Computed values

* CIN (No. 160): rVV10 harmonic average of the effective mass of holes over crystal directions 2.121 m₀
* ordered AgAl0.5Ga0.5S2 (No. 121): GGA-PBEsol harmonic average of the effective mass of holes over crystal directions 0.406 m₀, Hill shear modulus 22.00 GPa, polycrystalline Young's modulus (Hill) 60.04 GPa, elastic stiffness constant C11 86.66 GPa, elastic stiffness constant C12 64.87 GPa